Computed values

crystal; functional; remark; energy change when the adatom swaps with a surface atom [eV]
a single Rh adatom on W(211); PBEsol; -; 0.977
single adatom of Ru on Cu(111) with one quarter of its top-layer sites taken by Bi; r2SCAN+rVV10; "the adatom is metastable, as it's lower once it enters or rearranges the surface; functionals disagree on its spin; the added element's arrangement is assumed"; -1.506
isolated Mo adatom on Mo(110) with 0.25 ML of Sn substituted into the surface layer; r2SCAN+rVV10; the added element's arrangement is assumed; -1.433
single adatom of Cu on Ta(110) with one quarter of its top-layer sites taken by Si; r2SCAN+rVV10; the added element's arrangement is assumed; 0.150
lone Ir ad-atom on Ru(10-10); PBEsol; -; -0.196
single adatom of Mo on Co(0001) with one quarter of its top-layer sites taken by Ga; RPBE; the added element's arrangement is assumed; -1.155